Calculated properties

* gas-phase reaction MoCpMe(CO)3 → MoCpMe(CO)2 + CO: a collision-limit estimate on PBE0-D3(BJ) (remark: not checked against measurements) log10 of an upper bound on the high-pressure rate constant in s⁻¹ (200 °C) -0.7, log10 of an upper bound on the high-pressure rate constant in s⁻¹ (300 °C) 2.6, log10 of an upper bound on the high-pressure rate constant in s⁻¹ (400 °C) 4.9
* the gas-phase reaction SnF4(PH3) → SnF4 + PH3: a collision-limit estimate on ωB97M(2)//PBE0-D3(BJ) (remark: not checked against measurements) log10 of an upper bound on the high-pressure rate constant in s⁻¹ (200 °C) 11.0, log10 of an upper bound on the high-pressure rate constant in s⁻¹ (300 °C) 12.0, log10 of an upper bound on the high-pressure rate constant in s⁻¹ (400 °C) 12.7
* gas-phase reaction AlCl2(hfac) → AlCl2 + hfac, hfac: hexafluoroacetylacetonato: a collision-limit estimate on r2SCAN-D4//PBE0-D3(BJ) (remark: not checked against measurements) log10 of an upper bound on the high-pressure rate constant in s⁻¹ (200 °C) -40.7, log10 of an upper bound on the high-pressure rate constant in s⁻¹ (300 °C) -29.8, log10 of an upper bound on the high-pressure rate constant in s⁻¹ (400 °C) -22.2
* gas-phase reaction Te(SMe)2 → Te(SMe) + SMe: a collision-limit estimate on PBE0-D3(BJ) (remark: not checked against measurements) log10 of an upper bound on the high-pressure rate constant in s⁻¹ (200 °C) -4.3, log10 of an upper bound on the high-pressure rate constant in s⁻¹ (300 °C) -0.3, log10 of an upper bound on the high-pressure rate constant in s⁻¹ (400 °C) 2.5